Relaxed structures from a DFT study of these cases:
- H2 adsorbed on amorphous TiO2 with 4.1 OH per nm², carrying the product of O-H* + Mo(PhEt)2 → O-Mo(PhEt)(PhEt·H)*
- the reaction Mo(PhEt)(PhEt·H)* + H2 → MoH(PhEt)* + PhEt·H2 on amorphous TiO2 with 4.1 OH per nm², carrying the product of O-H* + Mo(PhEt)2 → O-Mo(PhEt)(PhEt·H)*
- the reaction Mo(PhEt)(PhEt·H)* + H2 → Mo(PhEt·H)(H2)* + PhEt (with the co-reactant's H-H bond parted) on amorphous TiO2 with 4.1 OH per nm², carrying the product of O-H* + Mo(PhEt)2 → O-Mo(PhEt)(PhEt·H)*
- the reaction Mo(PhEt)(PhEt·H)* + H2 → MoH(PhEt)(PhEt·H)* + H* (with that H on an atom that held the fragment) on amorphous TiO2 with 4.1 OH per nm², carrying the product of O-H* + Mo(PhEt)2 → O-Mo(PhEt)(PhEt·H)*

They can include metastable forms and reference structures, such as a clean host or a free molecule. Learned potentials proposed many of the starting structures, and made any amorphous part.

A slab (C16H26MoO75Ti36), relaxed in r2SCAN+rVV10 with the first 47 atoms held:
154
Lattice="13 0 0 -6.5 11.2583 0 0 0 30" pbc="T T F"
O 7.145 3.862 6
O -3.152 5.491 6.403
O 4.19 3.112 6.476
O 3.922 0.177 6.751
Ti 8.773 4.061 6.781
O -2.293 8.465 6.923
O 9.6 2.466 7.042
Ti 5.65 3.967 7.07
Ti -2.344 6.75 7.476
Ti 3.905 1.723 7.724
O 5.365 5.664 7.66
Ti -2.189 10.043 7.885
O -0.652 6.258 7.987
Ti 9.406 1.253 8.396
O 8.118 4.448 8.43
O 4.618 8.38 8.356
O 4.009 11.092 8.418
O 5.609 2.754 8.466
O 7.615 0.843 8.588
O 2.293 1.978 8.579
O -0.467 9.516 8.633
O -3.709 9.711 8.83
Ti 5.281 6.845 9.042
O 4.681 0.531 9.054
O -3.212 6.684 9.059
O 7.301 7.459 9.077
O 1.489 4.777 9.332
O 6.505 10.214 9.358
Ti 4.756 9.804 9.48
Ti 6.247 1.338 9.596
Ti 8.244 5.801 9.605
Ti 0.102 5.889 9.558
Ti -5.104 9.102 9.731
O 9.808 2.031 9.946
O 3.756 6.204 9.909
Ti 1.299 1.832 10.098
Ti 0.307 9.35 10.187
O 2.165 9.78 10.227
O -0.526 1.768 10.281
O 6.402 5.481 10.282
O 0.693 7.411 10.531
Ti 2.87 4.807 10.566
O -1.097 5.112 10.661
O 4.293 3.589 10.766
O 5.373 8.192 10.752
O -0.17 11.157 10.923
O 1.778 0.325 10.963
O 6.779 2.567 11.08
Ti 10.989 1.422 11.197
O 8.904 5.037 11.154
O -1.396 8.986 11.245
O 1.808 3.08 11.341
O 4.387 10.723 11.274
Ti 5.809 4.258 11.444
O -4.388 8.763 11.436
Ti -2.452 4.954 11.84
Ti 2.664 10.115 11.959
O 10.712 3.056 12.147
O 1.962 5.511 12.103
O 8.768 0.714 12.167
Ti 1.496 7.291 12.308
Ti -2.814 8.576 12.33
O 4.682 5.582 12.37
Ti 5.06 7.501 12.355
O 3.122 8.129 12.368
O 0.932 9.357 12.431
O -2.442 6.762 12.532
Ti -0.757 10.42 12.623
Ti 2.133 0.086 12.728
Ti 7.454 1.829 12.682
O -2.71 10.644 12.701
O 6.788 6.973 12.982
O 11.91 1.178 13.09
Ti 1.874 3.396 13.206
O 6.344 3.9 13.321
O 6.253 0.737 13.486
O 5.451 8.975 13.457
O 2.146 1.649 13.591
O -5.597 10.337 13.631
O -2.22 4.743 13.797
O 0.493 6.916 13.849
Ti -1.446 3.002 13.879
O -1.23 9.126 13.877
Ti 5.405 10.798 13.924
O 0.268 3.677 13.957
H 0.257 5.984 13.988
Ti 7.316 8.351 13.989
O 3.483 10.48 14.033
O 8.385 2.595 14.129
O -3.793 8.173 14.067
O 3.276 4.005 14.211
Ti 4.79 4.948 14.193
Ti -2.926 6.433 14.443
O 4.379 6.677 14.687
H 7.08 0.36 15.025
O 8.516 5.603 15.026
Ti 7.498 4.144 15.054
H -2.957 10.23 15.195
O 10.798 2.408 15.384
Ti -0.466 8.362 15.369
O 1.376 8.872 15.467
O 7.864 0.341 15.605
H 4.28 1.31 15.636
O -1.674 6.859 15.581
O 5.871 4.613 15.697
O 6.735 8.103 15.685
Ti 2.689 10.026 15.652
O 5.798 11.135 15.667
Ti 9.078 1.862 15.791
Ti 5.023 7.574 16.147
H 6.481 10.601 16.097
C -3.267 10.719 16.11
C 3.752 0.743 16.394
O 8.186 3.187 16.546
H 2.344 3.518 16.473
O 3.97 8.982 16.476
O -1.059 9.337 16.639
O 9.833 0.346 16.838
H -4.274 8.929 16.828
H 10.806 0.312 16.851
C -3.969 9.939 17.059
H 4.668 3.06 17.38
H 5.424 5.639 17.412
C 2.592 3.66 17.525
O 5.039 6.509 17.609
C 3.46 1.327 17.658
H 2.842 4.711 17.68
C 3.77 2.767 17.93
H 1.062 10.822 17.942
Mo -1.998 10.541 18.043
H 1.705 3.424 18.117
H 6.765 1.973 18.242
H 0.574 8.434 18.273
C -4.223 10.5 18.339
C 2.662 0.588 18.571
C 0.32 10.51 18.668
H 3.975 2.908 18.995
C 0.281 9.072 19.108
H -4.793 9.951 19.076
C 6.646 1.687 19.29
C 6.175 0.263 19.372
H -1.558 7.813 19.407
H 2.477 1.022 19.548
C -1.153 8.816 19.473
H 8.752 1.245 19.56
H 5.897 2.353 19.72
H 8.309 2.912 19.944
H 0.985 8.856 19.929
C 7.982 1.873 20.011
C -1.856 9.772 20.202
C -1.444 11.135 20.173
H 4.518 0.625 20.74
H -2.782 9.517 20.704
H 7.903 1.604 21.067

A slab (C16H26MoO75Ti36), relaxed in r2SCAN+rVV10 with the first 47 atoms held:
154
Lattice="13 0 0 -6.5 11.2583 0 0 0 30" pbc="T T F"
O 7.145 3.862 6
O -3.152 5.491 6.403
O 4.19 3.112 6.476
O 3.922 0.177 6.751
Ti 8.773 4.061 6.781
O -2.293 8.465 6.923
O 9.6 2.466 7.042
Ti 5.65 3.967 7.07
Ti -2.344 6.75 7.476
Ti 3.905 1.723 7.724
O 5.365 5.664 7.66
Ti -2.189 10.043 7.885
O -0.652 6.258 7.987
Ti 9.406 1.253 8.396
O 8.118 4.448 8.43
O 4.618 8.38 8.356
O 4.009 11.092 8.418
O 5.609 2.754 8.466
O 7.615 0.843 8.588
O 2.293 1.978 8.579
O -0.467 9.516 8.633
O -3.709 9.711 8.83
Ti 5.281 6.845 9.042
O 4.681 0.531 9.054
O -3.212 6.684 9.059
O 7.301 7.459 9.077
O 1.489 4.777 9.332
O 6.505 10.214 9.358
Ti 4.756 9.804 9.48
Ti 6.247 1.338 9.596
Ti 8.244 5.801 9.605
Ti 0.102 5.889 9.558
Ti -5.104 9.102 9.731
O 9.808 2.031 9.946
O 3.756 6.204 9.909
Ti 1.299 1.832 10.098
Ti 0.307 9.35 10.187
O 2.165 9.78 10.227
O -0.526 1.768 10.281
O 6.402 5.481 10.282
O 0.693 7.411 10.531
Ti 2.87 4.807 10.566
O -1.097 5.112 10.661
O 4.293 3.589 10.766
O 5.373 8.192 10.752
O -0.17 11.157 10.923
O 1.778 0.325 10.963
O 6.78 2.568 11.079
Ti 10.989 1.423 11.197
O 8.906 5.04 11.155
O -1.394 8.985 11.248
O 1.808 3.081 11.34
O 4.387 10.723 11.275
Ti 5.809 4.258 11.444
O -4.388 8.759 11.434
Ti -2.451 4.955 11.841
Ti 2.663 10.115 11.96
O 10.714 3.057 12.147
O 1.961 5.509 12.105
O 8.768 0.714 12.167
Ti 1.494 7.291 12.31
Ti -2.815 8.576 12.329
O 4.68 5.579 12.372
Ti 5.057 7.498 12.352
O 3.12 8.127 12.368
O 0.932 9.357 12.432
O -2.437 6.763 12.534
Ti -0.757 10.42 12.624
Ti 2.132 0.085 12.728
Ti 7.455 1.831 12.681
O -2.711 10.642 12.7
O 6.785 6.969 12.98
O 11.909 1.177 13.091
Ti 1.876 3.399 13.204
O 6.347 3.899 13.32
O 6.252 0.74 13.483
O 5.447 8.97 13.455
O 2.141 1.65 13.586
O -5.601 10.333 13.624
O -2.216 4.744 13.8
Ti -1.444 3.002 13.879
O 0.493 6.922 13.853
O -1.227 9.133 13.886
Ti 5.404 10.795 13.92
O 0.271 3.677 13.957
H 0.258 5.991 13.996
Ti 7.312 8.347 13.986
O 3.481 10.476 14.031
O 8.39 2.597 14.126
O -3.795 8.171 14.063
O 3.278 3.998 14.216
Ti 4.791 4.943 14.196
Ti -2.923 6.434 14.444
O 4.375 6.668 14.694
H 7.083 0.365 15.019
O 8.517 5.606 15.025
Ti 7.501 4.145 15.053
H -2.95 10.194 15.159
O 10.804 2.407 15.385
Ti -0.472 8.376 15.387
O 1.372 8.876 15.482
O 7.868 0.345 15.597
H 4.159 1.315 15.584
O -1.679 6.87 15.588
O 5.874 4.606 15.699
O 6.73 8.098 15.681
Ti 2.691 10.025 15.654
O 5.798 11.128 15.664
Ti 9.083 1.864 15.787
H 6.471 10.58 16.093
C -3.3 10.678 16.062
Ti 5.021 7.569 16.151
C 3.649 0.728 16.338
H 2.044 3.387 16.384
O 8.194 3.189 16.543
O 3.971 8.98 16.475
O -1.068 9.358 16.65
O 9.833 0.344 16.836
H -4.226 8.846 16.784
H 10.805 0.308 16.852
C -3.98 9.874 17.008
H 4.412 3.102 17.292
C 2.305 3.587 17.423
H 5.427 5.637 17.428
H 2.509 4.654 17.526
C 3.301 1.309 17.591
O 5.045 6.509 17.618
C 3.53 2.768 17.844
H 0.981 10.995 17.911
H 1.439 3.339 18.042
Mo -2.058 10.582 18.015
H 6.581 2.117 18.134
H 0.603 8.601 18.323
C -4.286 10.431 18.276
C 2.53 0.539 18.5
C 0.251 10.676 18.646
H 3.724 2.938 18.907
H -4.842 9.862 19.009
C 0.277 9.253 19.134
C 6.465 1.862 19.19
C 6.059 0.421 19.317
H 2.306 0.974 19.469
H 8.585 1.521 19.493
H -1.507 7.923 19.463
C -1.147 8.944 19.501
H 5.682 2.507 19.593
H 8.068 3.182 19.803
C 7.785 2.134 19.912
H 0.984 9.098 19.966
C 4.955 0.01 20.127
C -1.897 9.889 20.196
H 4.379 0.751 20.666
H -2.816 9.61 20.699
H 7.708 1.905 20.977
